[r²SCAN-D4//ωB97X-D3(BJ)] gas-phase dissociative ionization e⁻ + Nb(NtBu)(OH)3 → Nb(NtBu)(OH)2⁺ + OH + 2 e⁻ (remark: not checked against measurements): thermochemical threshold energy at 0 K = 11.67 eV
[HSE06 on r²SCAN+rVV10 geometries] Gd_Al at the 180° (11-20) domain wall in wurtzite AlN, armchair inversion domain boundary, defect charge state 0, one defect per 107 Å² of wall area, wall kept planar as it moves (remark: not checked against measurements): barrier for the wall to step through the defect (easier direction) = 1.835 eV, barrier for the wall to step through the defect (harder direction) = 1.835 eV, highest overall climb for the wall to pass the defect (easier direction) = 2.156 eV, highest overall climb for the wall to pass the defect (harder direction) = 2.156 eV, barrier for the same area of wall without the defect = 2.017 eV
[HSE06] monoclinic HfO2 in P21/c, vacancy of O next to a vacancy of O, in its lowest form at each charge (remark: the pair may not be bound; not checked against measurements): slope of the formation energy with tensile biaxial strain in the (001) plane (charge +4, Fermi level at the valence band top) = 52 meV/%, slope of the formation energy with tensile strain under uniaxial stress along [100] (charge +4, Fermi level at the valence band top) = 68 meV/%
[ωB97X-D3(BJ)] gaseous GaCl(AsH3), name: (arsine)chlorogallium: zero-point energy = 0.676 eV, lowest harmonic wavenumber = 84 cm-1, highest harmonic wavenumber = 2314 cm-1
[transition-state theory on optB88-vdW//r²SCAN+rVV10] bare W(110), reaction HfCp(NMe2)3 → C11H22HfN3* + H* (by C-H scission; HfCp(NMe2)3 = (cyclopentadienyl)tris(dimethylamido)hafnium) at a full inhibitor layer of trimethoxy(propyl)silane (bound by Si(nPr)(OMe)3 → SiC5H13O2* + CH2O* + ½ H2; 2.0 per nm²), less one molecule per cell,, 1.48 nm² cell, gas at 10 Pa (remark: not checked against measurements; assumes that the H is carried off; the reference layer relaxed to a lower form; with estimated vibrations): log10 of the net rate per site in s⁻¹, ignoring competing reactions (150 °C) = 4.1, log10 of the net rate per site in s⁻¹, ignoring competing reactions (250 °C) = 3.7, log10 of the net rate per site in s⁻¹, ignoring competing reactions (350 °C) = 2.2
[HSE06 on r²SCAN geometries] amorphous 10:1:1 indium-gallium-zinc oxide, O atom (bonded to 2 In and 1 Ga at 1.86 to 2.14 Å), pristine structure from quench run 1 (remark: such values missed their lab check; a learned potential made the glass): quadrupole coupling C_Q of ¹⁷O = 4.45 MHz
[r²SCAN+rVV10] Hf on Mo's site in free-standing monolayer 2H-MoSe2 (remark: not checked against measurements): formation energy when neutral (from hcp Hf and bcc Mo) = -0.60 eV
[r²SCAN ΔSCF on r²SCAN+rVV10 geometries] a-SiO2 (4.1 OH/nm²), F atom (in CF2; bonded to C; one of 2 alike) of reacted CF2 (inserted into a surface Si-O bond), surface concentration Γ = 0.69 nm⁻² (remark: not checked against measurements; one small patch, and a learned potential made the glass; the surface is metastable, as it has a lower form; other products may be lower): core-level F 1s binding-energy shift (relative to F bonded to C in gaseous CF2) = -3.18 eV, initial-state part of the F 1s shift (relative to F bonded to C in gaseous CF2) = -1.89 eV, final-state (screening) part of the F 1s shift (relative to F bonded to C in gaseous CF2) = -1.29 eV